Simulation summary

| Compound | Space group | Functional | Remark | Net moment [μB/atom] |
|---|---|---|---|---|
| Pt₉Ag₁₇Hg intermetallic | R3m, no. 160 | r²SCAN | - | 0.0 |
| SmThPo6 | Amm2 | r2SCAN+D4 | 4f moments left out | 0.0 |